Simulation summary

C34H28Cl4Cu2N2O8 [P-1]; r2SCAN+rVV10; B/G: 2.08; compressional wave velocity: 3.45 km/s; transverse elastic wave velocity vt: 1.86 km/s; average sound velocity: 2.08 km/s; Debye temperature (ΘD): 281 K; κL,min: 0.82 W m⁻¹ K⁻¹